Within mBEEF, a neutral gallium vacancy defect (site 1 of 2) in Al1 B1 Ga2 P4 (space group P3m1, #156) (32-atom cell) (remark: doubtful: the moment doesn't fit the electron count, so bands are partly filled on this k-mesh) is found to have a theoretical largest eigenvalue gap in the neighborhood of the Fermi level of 0.336 eV and a theoretical highest occupied to lowest unoccupied eigenvalue gap of 0.000 eV.

Within HSEsol, C2 O6 Sr1 Zn1 (space group R-3, #148) is found to have a theoretical largest eigenvalue gap in the neighborhood of the Fermi level of 5.920 eV and a theoretical highest occupied to lowest unoccupied eigenvalue gap of 5.920 eV.